Crystal & Symmetry & System & Theory & Result \\
\hline
tantalum sulfide (TaS) & P6$_3$/mmc, No. 194 & - & TPSS & D(E) averaged from about 0.2 eV below to about 0.2 eV above E$_F$ 0.612 states/eV per atom; average Fermi velocity 6.116 10⁵ m/s \\
intermetallic VAu$_4$ & I4/mmm, No. 139 & +3% biaxial strain in the (001) plane & DFT (r2SCAN) & D(E) averaged from about 0.2 eV below to about 0.2 eV above E$_F$ 0.624 states/eV per atom; E$_{strained}$ − E$_{unstrained}$ 10.69 meV/atom; average in-plane normal stress (+ tensile, − compressive) 3.185 GPa \\